Calculated properties

We ran GGA-PBEsol on the band of the symmetric C-H stretch of CH3 bonded to two Zn (one mode per cell) at the reacting site after the step AlMe2* → AlMe* + Me* (earlier: AlMe3 monomer dissociates at its bond to Me) on clean amorphous InGaZnO₄ surface (1.2 nm² cell) (remark: not checked against measurements; one small patch, and a learned potential made the glass; the product may have lower forms) and found that its infrared intensity (per cell, field normal to the surface) is 0.0 km/mol.

When the reaction Zr(CO)* + CO(g) → Zr(CO)2* at the added Zr atom (originally bonded to 6 F) on β-ZrF₄(100) + 1 ZrF₄ unit (1.54 nm² cell) is calculated with RPBE//r2SCAN+rVV10 (remark: not checked against measurements), the reaction energy of the ligand's uptake is 0.41 eV.